Calculated properties

[r²SCAN] Pu4S3OF4 (space group I-42m, No. 121) (remark: doubtful: it includes the strain energy of another functional's geometry): energy of mixing ΔE_mix (reference states: PuOF and PuSF, both in space group P4/nmm) = 68.72 meV atom⁻¹